Computed values

According to r2SCAN+SOC, a neutral In-on-Y antisite in LaY2ScIn4 [R-3m] (32-atom cell) has a density of states within about 0.4 eV of the Fermi level of 0.649 states/eV per atom.

According to r2SCAN+rVV10, Ag_Po in PoSe₃ [Im-3m, #229] (1 of 16 replaced) (remark: doubtful: the k-mesh, or the interpolation on it, may be too coarse) has a density of states within about 0.4 eV of the Fermi level of 0.418 states/eV per atom.

At the r2SCAN+SOC level, Sn_Zn (q = 0) in Rh₂ZnSn₄ [R-3m, #166] (cell size N_atoms = 28) shows a density of states within about 0.4 eV of the Fermi level of 0.396 states/eV per atom.

At the r2SCAN level, In_Ge in MnGaGe [P4/nmm, #129] (1 of 8 replaced) shows a density of states within about 0.4 eV of the Fermi level of 0.438 states/eV per atom, a spin polarisation near the Fermi level of -25.83 % and a largest spin moment on one atom of 3.505 μB.

According to HSE06, V_Bi (q = 0) in AgInBi [F-43m, #216] (cell size N_atoms = 24) has a density of states within about 0.4 eV of the Fermi level of 0.415 states/eV per atom.

At the PBEsol level, V_Rb (q = 0) (next to 6 O and 3 Pt) in Rb₂PdPtO₄ [Pm, #6] (cell size N_atoms = 32) (remark: doubtful: it relaxed to a cell whose proportions differ from the given one's by over 8%) shows a density of states within about 0.4 eV of the Fermi level of 0.775 states/eV per atom.

According to LDA, SrPd₂Sb [Pnma, #62] has a density of states within about 0.4 eV of the Fermi level of 0.341 states/eV per atom.

At the r2SCAN+SOC level, Ir_Ru (next to 7 Al and 1 Mo) in MoRu₆Al₅ [Immm, #71] (1 of 12 replaced) shows a density of states within about 0.4 eV of the Fermi level of 0.418 states/eV per atom.

At the PBEsol level, Ga substituting for Ge (site 1 of 3) in La2Ni3AlGe4 [P-4m2] (25% Ga) shows a density of states within about 0.4 eV of the Fermi level of 0.470 states/eV per atom.

According to PBEsol, a neutral Ga-on-Ca antisite in CaPtGa [P-6m2] (36-atom cell) has a density of states within about 0.4 eV of the Fermi level of 0.544 states/eV per atom.

According to r2SCAN+SOC, Sr_Ca in Ca₂LaIn₉ [P4/mmm, #123] (1 of 4 replaced) has a density of states within about 0.4 eV of the Fermi level of 0.480 states/eV per atom.

According to HSE06, Sn5Ge2Si3 [Imm2] has a density of states within about 0.4 eV of the Fermi level of 0.053 states/eV per atom.

At the r2SCAN+SOC level, V_Y (q = 0) (4-fold site) in Y₄RuIr [C2/c, #15] (cell size N_atoms = 24) shows a density of states within about 0.4 eV of the Fermi level of 0.684 states/eV per atom.

At the HSE06 level, O_B in CaPt₃B [P4mm, #99] (1 of 8 replaced) shows a density of states within about 0.4 eV of the Fermi level of 0.256 states/eV per atom.

At the BEEF-vdW level, P_Se (site 2 of 2) in La₈GeSe₇ [I4/mmm, #139] (1 of 14 replaced) shows a density of states within about 0.4 eV of the Fermi level of 0.622 states/eV per atom.

According to optB88-vdW, Ti₂MoC₂N [Imm2, #44] has a density of states within about 0.4 eV of the Fermi level of 0.389 states/eV per atom.